| Compound | Space group | System | Functional | Remark | Result |
|---|---|---|---|---|---|
| beta-Si3N4 | - | Ta interstitial, charge -2, spin 1/2, about C1 symmetry, nucleus: N with 3 Si at 1.70 to 1.82 Å, 3.25 Å from the atom with the most spin | DFT-HSE06 | a lower, rearranged state exists | ¹⁴N Fermi contact hyperfine constant 4.68 MHz; nitrogen-14 anisotropic hyperfine parameter (A∥ − a)/2 0.83 MHz; ¹⁴N quadrupole coupling constant e²qQ/h -2.08 MHz; asymmetry of the EFG tensor 0.19; site spin magnetisation (Voronoi-cell integration) 0.026 electrons; integrated s spin density inside the atomic PAW sphere 0.002 electrons |
| wurtzite AlN | P6_3mc, #186 | N-on-Al antisite, charge -2, spin 1, about Cs symmetry, nucleus: N with 1 N at 1.33 Å, part of the defect and with the most spin | PBEsol on HSE06 geometries | - | ¹⁴N Fermi contact hyperfine constant 19.7 MHz; nitrogen-14 anisotropic hyperfine parameter (A∥ − a)/2 -17.0 MHz; ¹⁴N quadrupole coupling constant e²qQ/h 0.87 MHz; site spin magnetisation (Voronoi-cell integration) 1.231 electrons |
| sinoite (Si2N2O) | - | C atom occupying a N lattice site next to a N monovacancy, charge +3, spin 1/2, about C1 symmetry, nucleus: N with 3 Si at 1.64 to 1.76 Å, 2.88 Å from the atom with the most spin | r2SCAN on HSE06 geometries | in a test radical the isotropic part was over 25% off the all-electron value | ¹⁴N Fermi contact hyperfine constant 7.28 MHz; nitrogen-14 anisotropic hyperfine parameter (A∥ − a)/2 2.17 MHz |
| alpha-GaN | - | Co atom occupying a Ga lattice site, charge 0, spin 2, about Cs symmetry, nucleus: N with 1 Co at 1.94 Å and 3 Ga at 1.94 to 1.96 Å, 1.94 Å from the atom with the most spin | DD-PBE0 on HSE06 geometries | - | ¹⁴N Fermi contact hyperfine constant 6.59 MHz; nitrogen-14 anisotropic hyperfine parameter (A∥ − a)/2 1.61 MHz; ¹⁴N quadrupole coupling constant e²qQ/h -0.41 MHz; site spin magnetisation (Voronoi-cell integration) 0.205 electrons |
| 3C-SiC | F-43m | interstitial N, 3C polytype, charge +2, spin 1/2, about C2v symmetry, nucleus: N with 1 C at 1.26 Å and 2 Si at 1.85 Å, part of the defect and with the most spin | r2SCAN on HSE06 geometries | in a test radical the isotropic part was over 25% off the all-electron value | ¹⁴N Fermi contact hyperfine constant 32.0 MHz; nitrogen-14 anisotropic hyperfine parameter (A∥ − a)/2 27.1 MHz |